First-principles data

r2SCAN+D3(BJ) predicts that YSmO2Br2 [No. 74] (+1% equibiaxial strain in (001), other strain components zero) has a total magnetic moment per atom of 0.83 Bohr magnetons per atom.